NaHF2 (R-3m) by DFT-PBE → calculated lowest direct bandgap 7.211 eV
Sn6S5Se (P-3m1) by MACE-MPA-0 (machine-learned potential) → bulk elastic modulus 56 GPa
In4BrSe2S (Cm) by DFT-PBE → V/N 29.9 Å^3/atom
Mo2Re (Fmmm) by DFT-PBE → calculated bandgap 0.00 eV [experiment: Mo2Re (phase not stated): band gap 0 eV (a metal, no gap)]
CsTiOSe (Pmm2) by MACE-MPA-0 (machine-learned potential) (remark: doubtful: it relaxed to a cell whose proportions differ from the given one's by over 8%) → bulk elastic modulus 33 GPa
rutile SnO2 (P4_2/mnm), (001) biaxial strain, ε = +3% by PW91 → calculated bandgap 0.00 eV [experiment: SnO2 (P42/mnm): band gap 3.6 eV (n-type)]
In5Bi3 (I4/mcm), under uniaxial strain of +0.75% in the [110] direction by SevenNet-0 (machine-learned potential) → strain energy E_s 0.023 meV per atom, uniaxial stress (tension positive) 0.047 GPa
CsKAgInCl6 (P4/nmm) by DFT-PBEsol → V/N 27.4 Å^3/atom
Ti6GaAs (P-6m2), (0001) biaxial strain, ε = +1% by DFT-PBEsol → density of states N(E) averaged over approximately E_F ± 0.2 eV 0.900 states/eV per atom, strain energy E_s 1.697 meV per atom, mean in-plane stress (negative in compression) 2.462 GPa
MoTe2, freestanding sheet by AM05 (remark: without LO-TO splitting) → highest optical phonon frequency at Γ 292 cm^-1
LuYZrTa (Pmm2) by DFT-r2SCAN → density of states N(E) averaged over approximately E_F ± 0.2 eV 0.962 states/eV per atom, ⟨v_F⟩ 2.617 10⁵ m/s
tetragonal LaOF, under uniaxial strain of -2.4% in the [110] direction by DFT-PBEsol → wavenumber of the lowest-lying optical phonon at the Brillouin zone centre (negative if imaginary) 122.9 cm^-1, direction-averaged optical dielectric constant 3.655, direction-averaged n(0) 1.912
ScAlN2 (P4/mmm) by PET-OMat-S (machine-learned potential) → elastic modulus C44 186.6 GPa
RbInS2 (I4/mcm) by DFT-PBEsol → ΔH_f -0.95 eV atom⁻¹
Ge3Si3N8 (C2) by PBE+D3 (remark: doubtful: it includes the strain energy of another functional's geometry) → ΔH_f -0.58 eV atom⁻¹
zinc-blende GaSb (F-43m) by PBE0 → calculated lowest direct bandgap 0.943 eV [experiment: band gap 0.7 eV (ZnS type, 298 K)]